Calculated properties

Ge$_2$SbInS$_5$ (P3m1, #156)
functional: r²SCAN+rVV10+SOC
formation energy: -0.41 eV per atom

MgSnO2 (I4mm)
functional: SevenNet-0+D3(BJ) (machine-learned potential)
formation energy: -1.84 eV per atom

La2MnAlO6 (P4/mmm)
functional: PBE
formation energy: -2.87 eV per atom

ordered TiGa$_{0.5}$Al$_{0.5}$ (Cmmm, #65)
functional: MACE-MPA-0 (machine-learned potential)
formation energy: -0.45 eV per atom

Zr-Ir compound ZrIr$_2$ (Fd-3m, #227)
functional: WC
remark: doubtful: it includes the strain energy of another functional's geometry
formation energy: -0.68 eV per atom

CrAsO$_4$ (chromium arsenate) (Cmcm, #63)
functional: PBEsol
remark: not the ground state
formation energy: -1.53 eV per atom
expt.: CrAsO4 (phase not stated): formation enthalpy -1062.1 kJ/mol (298.15 K)

WNb2Mo3Co7 (R3m)
functional: r²SCAN
remark: doubtful
formation energy: 0.01 eV per atom

ordered Hg$_{0.5}$Cd$_{0.5}$O (R3m, #160)
functional: PBEsol
formation energy: -0.62 eV per atom

GaBiSe$_2$Te (Cm, #8)
functional: LDA
remark: doubtful: it includes the strain energy of another functional's geometry
formation energy: -0.31 eV per atom

ScBa2TaO6 (Pmm2)
functional: r²SCAN+rVV10
remark: doubtful: it includes the strain energy of another functional's geometry
formation energy: -3.55 eV per atom

Mn-Co-Pd compound MnCo$_5$Pd$_2$ (P3m1, #156)
functional: MACE-MPA-0 (machine-learned potential)
formation energy: 0.09 eV per atom

Ta4NbW3C4 (Pm)
functional: r²SCAN
formation energy: -0.46 eV per atom